the reaction Mo(CH2CHCH2)Cp(CO)2(g) + 3 CH3OH(g) → Mo(s) + 8/3 CH3CHCH2(g) + 3 HCHO(g) + 2 CO(g) was studied in CCSD(T) with measured sublimation enthalpies, where its ΔH_rxn(298 K) equals 2.49 eV.

Within ωB97M(2) with measured sublimation enthalpies, the Ru(PF3)5/NH3 process for Ru, Ru(PF3)5(g) + 10 NH3(g) → Ru(s) + 5 N2(g) + 5 PH3(g) + 15 HF(g) (remark: the same calculation in ωB97M-V missed its lab check) is found to have a ΔH_rxn(298 K) of 15.01 eV.